Computed values

formula & system & method & remark & log10 of the net rate per site in s⁻¹, ignoring competing reactions (150 °C) & log10 of the net rate per site in s⁻¹, ignoring competing reactions (250 °C) & log10 of the net rate per site in s⁻¹, ignoring competing reactions (350 °C) & log10 of the net rate per site in s⁻¹, ignoring competing reactions (450 °C) \\
\hline
methylated amorphous SiO2 (a model of SiOCH), with 2.8 Si-CH3 and 1.4 OH per nm² & reaction O-H* + SiMe2(tBu)(NMe2) → O-SiMe2(tBu)* + HNMe2 (SiMe2(tBu)(NMe2) = (tert-butyl)(dimethylamino)dimethylsilane), 1.45 nm² cell, gas at 10 Pa & transition-state theory on HSE06-D3(BJ)//r2SCAN+rVV10 & r2SCAN+rVV10 missed its lab check on sticking probabilities; one patch of a glass that a learned potential made; the slab may have a lower form & -2.3 & -2.5 & -2.7 & -2.8 \\